First-principles data

| Compound | Space group | Method | Result |
|---|---|---|---|
| Ir2Pt | Immm | DFT-r2SCAN | electronic DOS at the Fermi energy 1.19 per eV per atom |
| ScBaLiBr6 | P-31c, no. 163 | r2SCAN+rVV10 | first-neighbor distance r(Sc–Br) 2.65 Å; first-neighbor distance r(Li–Br) 2.71 Å; first-neighbor distance r(Ba–Br) 3.20 Å |
| Bi2Cd | I4122, no. 98 | r2SCAN+rVV10 | interband imaginary permittivity ε″ at 3 eV 13; interband imaginary permittivity ε″ at 5 eV 5.5 |
| MnZn4Se5 | R3m, no. 160 | r2SCAN shifted to the HSE06 gap | long-wavelength refractive index 2.45; high-frequency relative permittivity 5.99; n(589 nm) 2.61; Δn(λ → ∞) 0.015; birefringence at a wavelength of 589 nm 0.023; optical absorption edge at 1 μm⁻¹ (direct transitions only) 2.56 eV |